Simulation summary

zb GaN with 2.08% anion substitution by As (relaxed lattice, Ga₄₈N₄₇As simulation cell) was studied in r²SCAN+rVV10 (remark: not checked against measurements), where its cell parameter a equals 4.513 Å.
the polar Pca2₁ phase of HfO₂ with 6.25 cat.% Mg and 6.25 cat.% W (zero pressure, one Hf₂₈Mg₂W₂O₆₄ SQS) was studied in GGA-PBEsol (remark: not checked against measurements), where its cell parameter a equals 5.221 Å, its lattice parameter b equals 4.998 Å and its unit-cell dimension along the c axis equals 5.032 Å.
AlN in the NaCl (B1) structure containing 8.33% lithium and 8.33% phosphorus on the metal sites (zero pressure, one Al₄₀Li₄P₄N₄₈ SQS) was studied in GGA-PBEsol (remark: not checked against measurements), where its cell parameter a equals 4.032 Å.
rock-salt Zn₀.₆₇Mg₀.₃₃O with 4.17% Zr substitution and 4.17% compensating cation vacancies (both per cation site) (zero pressure, one Zn₂₈Mg₁₆Zr₂O₄₈ SQS) was studied in r²SCAN (remark: not checked against measurements), where its cell parameter a equals 4.267 Å.
layered hexagonal ZnO (flatness imposed) with an S content of 8.33% on the anion sublattice (relaxed lattice, Zn₄₈O₄₄S₄ simulation cell) was studied in GGA-PBEsol (remark: not checked against measurements), where its cell parameter a equals 3.442 Å and its unit-cell dimension along the c axis equals 4.636 Å.
Within HSE, polar orthorhombic (Pca21) Hf0.5Zr0.5O2 with Tm on 12.5% of the cation sites and compensating vacancies on 3.12% of the O sites (stress-free, one quasi-random Hf14Zr14Tm4O62 cell) (remark: not checked against measurements) is found to have a cell parameter a of 5.259 Å, a lattice parameter b of 5.080 Å and a unit-cell dimension along the c axis of 5.127 Å.
a rutile cell of 16 TiO₂ formula units in which 1 Gd and 1 Ta occupy Ti sites (lowest-energy arrangement identified, zero stress, space group Cm (No. 8), axes of the ideal rutile cell with a ≤ b) was studied in GGA-PBEsol (remark: not checked against measurements; the rutile cell can't hold a distortion that may lower it), where its lattice parameter along the a axis equals 4.629 Å, its b equals 4.629 Å, its length of lattice vector c equals 2.994 Å, its formula-unit volume equals 32.08 Å³ and its greatest deviation of any interaxial angle from 90° equals 0.5 °.
Within r²SCAN, the polar Pca2₁ phase of Hf₀.₅Zr₀.₅O₂ with 3.12 cat.% Mg and 6.25 cat.% Ta (zero pressure, one Zr₁₅Hf₁₄Ta₂MgO₆₄ SQS) (remark: not checked against measurements) is found to have a cell parameter a of 5.260 Å, a lattice parameter b of 5.035 Å and a unit-cell dimension along the c axis of 5.069 Å.
zb-Al₀.₆₇Sc₀.₃₃N:Ca,Ti with Ca on 4.17% and Ti on 4.17% of cation sites (zero pressure, one Al₂₈Sc₁₆Ti₂Ca₂N₄₈ SQS) was studied in DFT-LDA (remark: not checked against measurements), where its cell parameter a equals 4.535 Å.
zb-AlN:Mg,Sn with Mg on 25% and Sn on 25% of cation sites (zero pressure, one Al₂₄Mg₁₂Sn₁₂N₄₈ SQS) was studied in GGA-PBEsol (remark: not checked against measurements), where its cell parameter a equals 4.593 Å.
Within DFT-LDA, Be-doped rock-salt MgO (4 Be replacing Mg in 16 formula units) (SQS (one configuration), (111) film with in-plane parameters of VN, SG P1, pseudocubic a ≤ b ≤ c) (remark: not checked against measurements; for one orientation of the dopants; the film keeps a shear from its dopants' order) is found to have a lattice parameter along the a axis of 4.057 Å, a b of 4.070 Å and a length of lattice vector c of 4.144 Å.
Within GGA-PBEsol, the 8-formula-unit CaTiO₃ perovskite supercell with 6 Sr substituted for Ca and 6 Zr for Ti (stress-free P1 structure, one SQS configuration, axes of the pseudocubic cell with a ≤ b ≤ c) (remark: not checked against measurements) is found to have a lattice parameter along the a axis of 4.006 Å, a b of 4.016 Å, a length of lattice vector c of 4.054 Å and a formula-unit volume of 65.24 Å³.
Within DFT-LDA, rutile TiO2 with 1 In for Ti and 1 interstitial H in 16 formula units (lowest arrangement found, stress-free, space group P1, the ideal rutile cell's axes a ≤ b) (remark: not checked against measurements; the rutile cell can't hold a distortion that may lower it) is found to have a lattice parameter along the a axis of 4.530 Å, a b of 4.628 Å, a length of lattice vector c of 2.943 Å, a formula-unit volume of 30.85 Å³ and a greatest deviation of any interaxial angle from 90° of 0.5 °.
the 8-formula-unit BaTiO₃ perovskite supercell with 1 Nd substituted for Ba and 1 Al for Ti (single SQS realization in space group R3m, no external stress, a ≤ b ≤ c in the pseudocubic frame) was studied in DFT-LDA (remark: not checked against measurements), where its lattice parameter along the a axis equals 3.918 Å, its b equals 3.918 Å, its length of lattice vector c equals 3.918 Å, its formula-unit volume equals 60.13 Å³, its mean angle subtended at a shared anion by adjacent octahedral cations equals 175.4 ° and its greatest deviation of any interaxial angle from 90° equals 0.1 °.
Within GGA-PBEsol, Ca-Si co-doped h-BN-like GaN (8.33% Ca, 8.33% Si of cation sites), constrained to be planar (epitaxially strained to the (0001) plane of the wurtzite phase at -2% biaxial strain, single Ga₄₀Ca₄Si₄N₄₈ SQS) (remark: not checked against measurements) is found to have a cell parameter a of 3.142 Å and a unit-cell dimension along the c axis of 5.589 Å.
perovskite SrZrO₃:Hf (2 Hf_Zr per 8 f.u.) (single SQS realization in space group P21/m, no external stress, a ≤ b ≤ c in the pseudocubic frame) was studied in r²SCAN+rVV10 (remark: not checked against measurements), where its lattice parameter along the a axis equals 4.088 Å, its b equals 4.097 Å, its length of lattice vector c equals 4.097 Å, its formula-unit volume equals 68.61 Å³, its mean angle subtended at a shared anion by adjacent octahedral cations equals 156.1 ° and its greatest deviation of any interaxial angle from 90° equals 0.4 °.
Li-P co-doped h-BN-like GaN (8.33% Li, 8.33% P of cation sites), constrained to be planar (zero pressure, one Ga₄₀Li₄P₄N₄₈ SQS) was studied in r²SCAN+rVV10 (remark: not checked against measurements), where its cell parameter a equals 3.287 Å and its unit-cell dimension along the c axis equals 4.605 Å.
Within GGA-PBEsol, wurtzite-type GaN with zinc substituted on 37.5% and tungsten on 12.5% of the cation sites (zero pressure, one Ga₂₄Zn₁₈W₆N₄₈ SQS) (remark: not checked against measurements) is found to have a cell parameter a of 3.244 Å and a unit-cell dimension along the c axis of 5.239 Å.
Within DFT-LDA, zb-GaN:Li,Ti with Li on 2.08% and Ti on 4.17% of cation sites (zero pressure, one Ga₄₅Ti₂LiN₄₈ SQS) (remark: not checked against measurements) is found to have a cell parameter a of 4.462 Å.
polar o-Hf₀.₅Zr₀.₅O₂ co-doped with cation-site La (6.25%) and anion-site Cl (3.12%) (zero pressure, one Hf₁₅Zr₁₅La₂O₆₂Cl₂ SQS) was studied in GGA-PBEsol (remark: not checked against measurements), where its cell parameter a equals 5.305 Å, its lattice parameter b equals 5.097 Å and its unit-cell dimension along the c axis equals 5.115 Å.
Li-Al co-doped h-BN-like ZnO (4.17% Li, 4.17% Al of cation sites), constrained to be planar (zero pressure, one Zn₄₄Li₂Al₂O₄₈ SQS) was studied in GGA-PBEsol (remark: not checked against measurements), where its cell parameter a equals 3.399 Å and its unit-cell dimension along the c axis equals 4.460 Å.
rock salt AlN with Be on 16.7% of the cation sites and Si on 16.7% of the cation sites (stress-free, one quasi-random Al32Be8Si8N48 cell) was studied in GGA-PBEsol (remark: not checked against measurements), where its cell parameter a equals 3.984 Å.
Ni3Si (Pm-3m) (L12 structure) was studied in GGA-PBEsol, where its unit-cell edge length a equals 3.463 Å. Experiment gives it a = 3.5 Å (L1_2).
Within r²SCAN+rVV10, Sn-doped layered hexagonal ZnO with charge-compensating cation vacancies (Sn on 4.17%, vacancies on 4.17% of cation sites), layers held flat (zero pressure, one Zn₄₄Sn₂O₄₈ SQS) (remark: not checked against measurements) is found to have a cell parameter a of 3.417 Å and a unit-cell dimension along the c axis of 4.474 Å.
Within DFT-LDA, zb-AlN:In,Y with In on 8.33% and Y on 8.33% of cation sites (zero pressure, one Al₄₀In₄Y₄N₄₈ SQS) (remark: not checked against measurements) is found to have a cell parameter a of 4.458 Å.
Within r²SCAN, zinc blende Al0.67Sc0.33N with Ca on 2.08% of the cation sites and Ti on 2.08% of the cation sites (stress-free, one quasi-random Al30Sc16TiCaN48 cell) (remark: not checked against measurements) is found to have a cell parameter a of 4.560 Å.
Hf-doped layered hexagonal Al₀.₇₅Sc₀.₂₅N with charge-compensating cation vacancies (Hf on 6.25%, vacancies on 2.08% of cation sites), layers held flat (epitaxially strained to the (0001) plane of the wurtzite phase at +2% biaxial strain, single Al₃₂Sc₁₂Hf₃N₄₈ SQS) was studied in r²SCAN (remark: not checked against measurements), where its cell parameter a equals 3.342 Å and its unit-cell dimension along the c axis equals 4.416 Å.
Within DFT-LDA, AlN in the NaCl (B1) structure containing 16.7% beryllium and 16.7% tin on the metal sites (zero pressure, one Al₃₂Be₈Sn₈N₄₈ SQS) (remark: not checked against measurements) is found to have a cell parameter a of 4.114 Å.
Mg-Ti co-doped h-BN-like AlN (8.33% Mg, 8.33% Ti of cation sites), constrained to be planar (epitaxially strained to the (0001) plane of the wurtzite phase at +2% biaxial strain, single Al₄₀Mg₄Ti₄N₄₈ SQS) was studied in r²SCAN+rVV10 (remark: not checked against measurements), where its cell parameter a equals 3.210 Å and its unit-cell dimension along the c axis equals 4.309 Å.
layered hexagonal (held flat) AlN with Be on 4.17% of the cation sites and Ti on 4.17% of the cation sites (stress-free, one quasi-random Al44Be2Ti2N48 cell) was studied in GGA-PBEsol (remark: not checked against measurements), where its cell parameter a equals 3.292 Å and its unit-cell dimension along the c axis equals 4.159 Å.
Within GGA-PBEsol, TiO₂ (rutile, 12 f.u.) with B-for-Ti substitution (×3) and interstitial B (×1) (minimum-energy configuration among those examined, no residual stress, sp. gr. P1, rutile parent-cell axes (a ≤ b)) (remark: not checked against measurements; the rutile cell is partly reconstructed; the rutile cell can't hold a distortion that may lower it) is found to have a lattice parameter along the a axis of 4.581 Å, a b of 4.731 Å, a length of lattice vector c of 2.847 Å, a formula-unit volume of 30.85 Å³ and a greatest deviation of any interaxial angle from 90° of 0.7 °.
polar orthorhombic (Pca21) HfO₂ with Mg on 6.25% of the cation sites and compensating vacancies on 3.12% of the O sites ((111) film, biaxial strain ε = -2%, one quasi-random cation arrangement in a Hf₃₀Mg₂O₆₂ cell) was studied in GGA-PBEsol (remark: not checked against measurements), where its cell parameter a equals 5.172 Å, its lattice parameter b equals 4.995 Å and its unit-cell dimension along the c axis equals 5.019 Å.